Simulation summary

Within DFT-HSE06, RbICl [P1̄] is found to have a computed widest gap in the density of states around E_F of 3.001 eV and a computed electronic gap between occupied and empty levels of 3.001 eV. Within SG4, Si_Ga in Nb₁₀Ga₆C [P3̄1m] (on 1 of 12 sublattice sites) is found to have a DOS near E_F (about ±0.4 eV) of 0.525 states/eV per atom.